Rb$_3$KHg$_2$O$_4$ (Amm2); PBE+D3(BJ) (remark: doubtful: it includes the strain energy of another functional's geometry); energy of mixing from K2HgO2 and Rb2HgO2 in the I4/mmm structure 6.052 meV/atom